DFT results

r2SCAN predicts that Lu2CoAl3 [P6_3/mmc] has a maximum local moment m_max of 1.11 Bohr magnetons, a μ_0M of 0.00 T, a Fermi-level spin polarization magnitude of 0.00 % and a lowest energy among non-FM spin configurations, referenced to FM of -21 meV per magnetic atom.
Measurements on La2CoO4 (phase not stated) find an ordered moment of 2.9 μB (single crystal, for Co, same in both magnetic phases, not corrected for zero-point reduction, neutron diffraction). r2SCAN predicts that Ruddlesden-Popper La2CoO4 [I4/mmm] has a maximum local moment m_max of 2.35 Bohr magnetons, a μ_0M of 0.00 T and a lowest energy among non-FM spin configurations, referenced to FM of -80 meV per magnetic atom.
r2SCAN predicts that Mn2FeZnN [P4/mmm] has a maximum local moment m_max of 3.04 Bohr magnetons, a μ_0M of 0.00 T, a Fermi-level spin polarization magnitude of 0.00 % and a lowest energy among non-FM spin configurations, referenced to FM of -15 meV per magnetic atom.
r2SCAN gives CeIrGa [Pnma] (remark: the magnetic order is undecided) a maximum local moment m_max of 0.23 Bohr magnetons, a μ_0M of 0.05 T, a Fermi-level spin polarization magnitude of 52 % and a lowest energy among non-FM spin configurations, referenced to FM of 1 meV per magnetic atom.
r2SCAN gives L12 TaCo3 a maximum local moment m_max of 0.84 Bohr magnetons, a μ_0M of 0.45 T, a Fermi-level spin polarization magnitude of 92 % and a lowest energy among non-FM spin configurations, referenced to FM of 25 meV per magnetic atom.
r2SCAN predicts that FeCu3Al6 [P3m1] has a maximum local moment m_max of 1.17 Bohr magnetons, a μ_0M of 0.00 T, a Fermi-level spin polarization magnitude of 0.00 % and a lowest energy among non-FM spin configurations, referenced to FM of -22 meV per magnetic atom.
r2SCAN gives MnCo5 [Cmmm] a maximum local moment m_max of 3.44 Bohr magnetons, a μ_0M of 2.15 T, a Fermi-level spin polarization magnitude of 55 % and a lowest energy among non-FM spin configurations, referenced to FM of 107 meV per magnetic atom.
r2SCAN+rVV10 predicts that MnSn2Te4 [R-3m] (remark: the magnetic order is undecided) has a maximum local moment m_max of 4.20 Bohr magnetons, a μ_0M of 0.00 T, a Fermi-level spin polarization magnitude of 0.00 % and a lowest energy among non-FM spin configurations, referenced to FM of -4 meV per magnetic atom.
r2SCAN+U gives schafarzikite-type NiSb2O4 a maximum local moment m_max of 1.70 Bohr magnetons, a μ_0M of 0.00 T and a lowest energy among non-FM spin configurations, referenced to FM of -6.2 meV per magnetic atom.
r2SCAN gives Mn6AlGe [C2/m] a maximum local moment m_max of 3.54 Bohr magnetons, a μ_0M of 0.00 T and a Fermi-level spin polarization magnitude of 0.00 %.
r2SCAN predicts that Y3Al4 [Immm] (remark: the magnetic order is undecided) has a maximum local moment m_max of 0.19 Bohr magnetons, a μ_0M of 0.07 T, a Fermi-level spin polarization magnitude of 22 % and a lowest energy among non-FM spin configurations, referenced to FM of 0.0 meV per magnetic atom.
LDA predicts that Y20MnSi11 [Amm2] has a maximum local moment m_max of 1.72 Bohr magnetons, a μ_0M of 0.00 T, a Fermi-level spin polarization magnitude of 0.00 % and a lowest energy among non-FM spin configurations, referenced to FM of -5 meV per magnetic atom.
r2SCAN predicts that Fe31Ge [Fm-3m] has a maximum local moment m_max of 2.82 Bohr magnetons, a μ_0M of 2.50 T, a Fermi-level spin polarization magnitude of 63 % and a lowest energy among non-FM spin configurations, referenced to FM of 80 meV per magnetic atom.
r2SCANh gives CuNbO3F [P-1] a maximum local moment m_max of 0.74 Bohr magnetons, a μ_0M of 0.00 T and a lowest energy among non-FM spin configurations, referenced to FM of -1 meV per magnetic atom.
r2SCAN gives Ag8Zn3Sc4VF28 [P-1] (remark: the magnetic order is undecided) a maximum local moment m_max of 2.03 Bohr magnetons, a μ_0M of 0.05 T and a lowest energy among non-FM spin configurations, referenced to FM of 0.0 meV per magnetic atom.
PBE0 gives AuHf8Zr7O32 [P1] (remark: the magnetic order is undecided) a maximum local moment m_max of 0.46 Bohr magnetons and a μ_0M of 0.02 T.